DFT results

Compound; Case; Theory; Remark; Thermodynamic energy threshold E_thr at 0 K [eV]
gas-phase dipolar dissociation e⁻ + FeI2(CO) → FeI2⁻ + CO⁺ + e⁻; -; ωB97M-V//ωB97X-D3(BJ); not checked against measurements; 12.22
the gas-phase dissociative ionization e⁻ + TiF2(NMe2) → TiF(NMe2) + F⁺ + 2 e⁻; -; B2GP-PLYP-D3(BJ)//ωB97X-D3(BJ); not checked against measurements; 23.93
gas-phase dissociative electron attachment e⁻ + HfF4(NCMe) → HfF3(NCMe)⁻ + F; NCMe: acetonitrile; B2GP-PLYP-D3(BJ)//ωB97X-D3(BJ); not checked against measurements; 5.46
gas-phase negative ion formation via e⁻ + HfHF2 → HfF2⁻ + H; -; ωB97M-V//ωB97X-D3(BJ); not checked against measurements; 2.10
the gas-phase dissociative ionization e⁻ + CHF2Cl → CF2Cl + H⁺ + 2 e⁻; -; r2SCAN-D4//ωB97X-D3(BJ); -; 17.66
electron-attachment-induced cleavage of vapor-phase CHClI2 into neutral CHI2 and the atomic chlorine anion; -; B2GP-PLYP-D3(BJ)//ωB97X-D3(BJ); not checked against measurements; -0.45
gas-phase dissociative electron attachment e⁻ + SiF(OMe)3 → Si(OMe)3⁻ + F; -; PBE0-D3(BJ)//ωB97X-D3(BJ); not checked against measurements; 5.49
the gas-phase ion-pair formation e⁻ + CHF=CF → CHFC⁺ + F⁻ + e⁻; parent molecule: 1,2-difluorovinyl radical; ωB97M-V//ωB97X-D3(BJ); not checked against measurements; 11.88
gas-phase dissociative electron attachment e⁻ + PdMe → Pd⁻ + CH3; -; B2GP-PLYP-D3(BJ)//ωB97X-D3(BJ); not checked against measurements; 1.34
gas-phase ion-pair formation e⁻ + Ru(EtCp)Et(CO) → Ru(EtCp)(CO)⁺ + C2H5⁻ + e⁻; -; PBE0-D3(BJ)//ωB97X-D3(BJ); not checked against measurements; 9.58
gas-phase dissociative electron attachment e⁻ + TeH(OMe) → TeH + OCH3⁻; -; r2SCAN-D4//ωB97X-D3(BJ); not checked against measurements; 0.42
the gas-phase dissociative ionization e⁻ + TiFCl2 → TiFCl⁺ + Cl + 2 e⁻; -; r2SCAN-D4//ωB97X-D3(BJ); "not checked against measurements; an electronic state is unsure"; 12.72
the gas-phase dissociative electron attachment e⁻ + Nb(O)Me → NbO + CH3⁻; -; r2SCAN-D4//ωB97X-D3(BJ); not checked against measurements; 2.58
the gas-phase dissociative ionization e⁻ + SiMe(OMe)2 → SiMe(OMe)⁺ + OCH3 + 2 e⁻; -; B2GP-PLYP-D3(BJ)//ωB97X-D3(BJ); not checked against measurements; 11.17
gas-phase dissociative electron attachment e⁻ + BMe2Br → BMe2⁻ + Br; -; B2GP-PLYP-D3(BJ)//ωB97X-D3(BJ); not checked against measurements; 4.54
gas-phase dissociative ionization e⁻ + ZnMe2(OMe2) → ZnMe(OMe2)⁺ + CH3 + 2 e⁻; -; r2SCAN-D4//ωB97X-D3(BJ); not checked against measurements; 8.24